First-principles data

When an intermediate (IM) formed from RhCl3 and SiHCl en route to the insertion product Rh(SiHCl2)Cl2 in the gas phase (spin singlet, original and newly formed bonds coexisting) is calculated with ωB97M-V//ωB97X-D3(BJ) (remark: not checked against measurements; a ground state's spin is unsure), the ΔH(298 K) relative to separated reactants is -372.0 kJ/mol.
When the recoil ejection of HfF from the surface of reconstructed bare monoclinic HfO2(001) with O then replaced by 2 F at 2.8 per nm² (collective outward-normal kick to HfF including bridging ligands, 4 Hf-O, 1 Hf-F and 1 F-Hf surface bonds, Hf 1.21 Å below the highest atom, 1.06 nm² cell, 0 K) is calculated with DFT (r2SCAN), the avg. Bader charge (bonded F neighbors, pre-kick) is -0.74 e, the avg. Bader charge (bonded Hf neighbors, pre-kick) is 2.63 e and the avg. Bader charge (bonded O neighbors, pre-kick) is -1.30 e.
When rutile TiO2 with 1 Y for Ti and 1 Sb for Ti in 16 formula units (lowest arrangement found, stress-free, space group Cm, the ideal rutile cell's axes a ≤ b) is calculated with PBEsol on r2SCAN+rVV10 geometries (remark: this method missed its lab check; the rutile cell can't hold a distortion that may lower it), the optical relative permittivity parallel to a is 6.76, the b-axis optical permittivity is 6.76 and the optical permittivity ε∞ along c is 7.91.
We ran RPBE on an O-vacancy center near the dielectric/semiconductor interface of HfO2/SiO2/s-Si0.75Ge0.25(001) (strained to Si) (2.6 Å into the amorphous SiO2 from interface 1, the upper (001) face of Si0.75Ge0.25 against SiO2, total charge 0, reaction: among the atoms of Si-Si + a free H atom, a step that breaks Si-H and forms Si-Si and Si-H) (remark: one path at one site in one model; not checked against measurements) and found that its final-state energy vs. neutral site plus a gas-phase H atom is -2.43 eV.
When a recoiling Al atom in AlSb in F-43m (bonded to 4 Sb, 144-atom cell at 0 K, kicked along [0.34 0.92 -1], 49° from pointing at a bonded neighbour, on a line that passes 1.1 Å from the Al atom 4.2 Å ahead, one trajectory after a recoil of 7.57 eV) is calculated with r2SCAN molecular dynamics, the potential energy relative to the perfect crystal at 35.84 fs is 3.06 eV, the potential energy relative to the perfect crystal at 54.35 fs is 4.62 eV, the potential energy relative to the perfect crystal at 83.2 fs is 6.02 eV, the potential energy relative to the perfect crystal at 122.16 fs is 6.15 eV, the potential energy relative to the perfect crystal at 180.6 fs is 6.54 eV and the potential energy relative to the perfect crystal at 273.12 fs is 5.58 eV.
When the Co-doped Σ3 (111)[1-10] coherent twin grain boundary of fcc Rh (substitutional at Rh site, 5.33 solute atoms/nm²) is calculated with PBEsol + Landauer transport (remark: the same calculation in r2SCAN missed its lab check on pure metals' clean boundaries; what a magnetic solute adds depends strongly on the functional; may not be converged), the spin-up specific resistance is 0.591 fΩ m² and the spin-down resistance-area product is 0.344 fΩ m².
When gaseous Mo(CO)(NO) (name: carbonyl(nitrosyl)molybdenum) is calculated with G0W0@ωB97X-D3(BJ)//ωB97X-D3(BJ) (remark: not checked against measurements; a ground state's spin is unsure), the binding energy of occupied level 13 counted down from the HOMO, degenerate levels counted once is 20.9 eV, the binding energy of occupied level 14 counted down from the HOMO, degenerate levels counted once is 33.4 eV and the binding energy of occupied level 15 counted down from the HOMO, degenerate levels counted once is 34.6 eV.
When the water-mediated, AcOH-assisted scission of the Si–N bond in SiF3–N(SiH3)2 (silicon nitride cluster model) in aqueous solution (3 extra explicit H2O, [etchant] = 1 M, associative pathway) is calculated with PBE0-D3(BJ)/SMD//B3LYP-D4 (remark: this method missed its lab check; in ωB97M-V/SMD it lies below a neighboring minimum, so is no barrier from that side), the Gibbs energy ΔG of transition state 2 (transfer of hydrogen) relative to the infinitely separated reactants at 25 °C is 3.7 kJ/mol.
When an O atom (neighbours In at 2.06 Å (which has 5 O), In at 2.07 Å (5 O), In at 2.08 Å (6 O); 2.41 Å from the defect) at an O vacancy (charge +2; the missing O was bonded to 4 In; nearest metals In at 2.4 Å, In at 2.4 Å, In at 2.6 Å, In at 2.7 Å and Ga at 3.3 Å) in amorphous In-Ga-Zn oxide (In:Ga:Zn = 3:2:1) is calculated with LAK ΔSCF on r2SCAN geometries (remark: not checked against measurements; a learned potential made the glass; includes a lasting rearrangement of the glass; without the cell's charged background, about 0.2 eV higher per unit of positive charge), the O 1s chemical shift in binding energy, referenced to the average of all O sites in the defect-free film is -0.28 eV.
We ran DFT (PBEsol) on sodium segregated at the Mo(001)∥TiN(001) coincidence interface (area per solute 0.79 nm², supercell with 8:9 surface cells, rotation angle 45°, in-plane strains in TiN of -0.7% and -0.7%) (remark: not checked against measurements; an idealized interface, with no sites tried inside the TiN) and found that its min E_seg vs. substitutional solute in bulk Mo (E_seg < 0: segregation favored) is -1.67 eV.
When the fluorine-scandium pair (F_O–Sc_Hf) in HZO in Pc (polar orthorhombic phase, Hf and Zr in alternate (001) planes, charge -1, spin 1/2, on the O site with 2 Hf and 1 Zr at a mean 2.11 Å, about C1 symmetry, nucleus: Zr with 7 O at 2.06 to 2.26 Å, 3.52 Å from the atom with the most spin) is calculated with hybrid DFT (HSE06) (remark: hardly checked against measurements for such a metal; much of the isotropic part may be the PAW potential's error; the isotropic part is numerically unsure by about 3 MHz; the orbital term is left out, and may be large; the isotropic part lacks core polarization), the A(⁹¹Zr) principal value (smallest in magnitude) is -11.8 MHz, the A(⁹¹Zr) principal value (middle in magnitude) is -14.6 MHz and the A(⁹¹Zr) principal value (largest in magnitude) is -15.6 MHz.
When AlBr3* on Al-terminated D0₂₃ (tI16) ZrAl3(110) is calculated with rev-vdW-DF2 (remark: this method missed its lab check), the ΔE_ads (negative for stable adsorption) is -2.38 eV and the E_form (ref. Al(s), HBr(g), H2(g)) is -5.37 eV.
When an N atom (in C8H21N2Si; bonded to 2 C and Si, and to Cu of the surface) of reacted SiH2(NEt2)2 (split into C8H21N2Si (on Cu and O) and H (on Cu)) on bare Cu2O(111) (coverage 0.81 per nm²) is calculated with HSE06 ΔSCF on r2SCAN+rVV10 geometries (remark: its lab check passed, but had no case like this; another termination may be more stable; the surface is metastable, as it has a lower form; includes a rearrangement of the slab; other products may be lower), the binding energy Eb of the nitrogen 1s level with respect to the vacuum level of the surface without adsorbates (calibrated to one measured line) is 404.93 eV.
We ran transition-state theory with Eckart tunneling on r2SCAN-D4//ωB97X-D3(BJ) on the protonolysis reaction SnCl4 + (CH3)2NNH2 → Sn(CH3N(CH3)NH)Cl3 + HCl in the gas phase (remark: the same calculation in ωB97M-V missed its lab check on rates) and found that its base-10 logarithm of the limiting high-pressure rate constant k∞ in cm³ molecule⁻¹ s⁻¹ at 100 °C is -20.0, its base-10 logarithm of the limiting high-pressure rate constant k∞ in cm³ molecule⁻¹ s⁻¹ at 200 °C is -18.9, its base-10 logarithm of the limiting high-pressure rate constant k∞ in cm³ molecule⁻¹ s⁻¹ at 300 °C is -18.1 and its base-10 logarithm of the limiting high-pressure rate constant k∞ in cm³ molecule⁻¹ s⁻¹ at 400 °C is -17.6.
We ran r2SCAN+rVV10 on a bilayer of SnSSe (S-Sn-Se from the bottom) on ZrS2 in AbC AbC stacking (sites lettered from the bottom, anions in capitals, strained to a common lattice) (remark: not checked against measurements) and found that its valence band maximum at the Γ point with respect to the top-surface vacuum level is -6.273 eV, its layer 1 character of the valence-band maximum (bottom layer = 1) is 0.00 %, its layer 2 character of the valence-band maximum (bottom layer = 1) is 100 %, its CBM at M vs. vacuum (top surface) is -5.113 eV, its contribution of layer 1 from the bottom to the conduction band minimum is 48 % and its contribution of layer 2 from the bottom to the conduction band minimum is 52 %.
We ran RPBE on r2SCAN geometries on Os solute in hafnium carbide in Fm-3m (element-rich limits at μi = μi(pure element) or where a vacancy formation energy reaches zero, other compounds neglected) (remark: the same calculation in r2SCAN missed its lab check; this route is in doubt) and found that its activation energy for Hf-vacancy-mediated diffusion at equilibrium under Hf-rich conditions, referenced to the most stable site is 11.11 eV and its equilibrium activation energy for diffusion by the Hf vacancy mechanism, relative to its most stable site (C-rich limit) is 9.99 eV.
When an O vacancy near the interface of orthorhombic HfO2(100) on amorphous SiO2 (5.7 Å into the orthorhombic HfO2 from interface 2, at a site bonded to 3 Hf) is calculated with TASK (remark: one site in one model; a nearby site is lower; a lower state of another sort isn't counted; the same calculation in HSE06 missed its lab check), the ε(+2/+1) above the valence band of orthorhombic-phase HfO2 is 3.26 eV.
We ran RPBE on rescaled r2SCAN geometries on a free-standing (010) nanofilm (thickness 1.73 nm) of zirconium disilicide in Cmcm (11-atomic-layer slab, Si-terminated on both sides, unrelaxed spacing of 2.14 Å to the subsurface Zr layer) (remark: this method missed its lab check on elements' work functions) and found that its work function is 5.18 eV.
When chromium on the lanthanum site in A-lanthanum oxide (net magnetization 3 μB (q = 0), 4 μB (q = -1)) is calculated with HISS + one-dimensional multiphonon theory with HSE06 coupling (remark: one vibration describes it poorly; from an extrapolated curve; depends on where the coupling is taken; such values missed their lab check badly, and real capture can be far faster), the σn (direct multiphonon, 300 K, q = 0) is 2.6e-16 cm².
When the band of the bend of OH bonded to Hf (mixed with the Hf-O stretch of OH bonded to Hf; torsion of OH bonded to Si; one mode per cell) at the reacting site after the step Hf-O-H* + InMe3 → Hf-O-InMe2* + CH4 (earlier: HfCl4 binds at O-H and loses Cl as HCl, then H2O replaces the grafted group's Cl with OH, releasing HCl (three times)) on OH-terminated α-cristobalite SiO2(101) with 4.9 single Si-OH groups per nm² (lateral cell size 1.6 nm²) is calculated with r2SCAN+rVV10 (remark: not checked against measurements; the product may have lower forms), the infrared band strength per cell for out-of-plane polarisation is 5.1 km/mol.
When the elementary step IrCl(CO)3* → Ir(CO)3* + Cl* on the H-precovered (10.2 per nm²) Si-terminated IrSi(011) surface, axes b < a < c (simulation cell of 1.57 nm² in the surface plane) is calculated with RPBE//rev-vdW-DF2 (remark: the layer rearranges into a higher form than its reference, and a lower one may exist; any barrier to entering the layer is left out), the ETS relative to the gas-phase reactant is 0.29 eV.
We ran HSE06 (partly with r2SCAN force constants) + T-matrix on bromine on a lattice site in silicon (q = +2, spin S = 1/2) (remark: not checked against measurements; leaves out scattering by the defect's spin or reorientation; from a small supercell, whose images affect the defect strongly; rough, as an atom is too loosely held to be harmonic) and found that its ν_res, lowest resonant scattering frequency of phonons, sharp or broad, from phase shifts is 1.8 THz.
We ran DFT (r2SCAN) on palladium monosilicide in Pnma (MnP structure with b < a < c, sheared on the (010) plane in the [100] direction, remaining stresses relaxed to zero) and found that its lowest phonon frequency at 17.5% shear strain (small-supercell wavevectors, translational modes excluded, negative if imaginary) is 1.92 THz.
We ran rev-vdW-DF2//r2SCAN+rVV10 on Cl/Au(111) with 10.3 Cl atoms nm⁻² adsorbed on the originally clean surface (lateral cell area of 0.87 nm²) (remark: a rebuilt layer, which a real surface needn't reach; r2SCAN+rVV10 missed its lab check on level shifts) and found that its work function is 7.13 eV and its Δφ vs. the unmodified surface is 1.68 eV.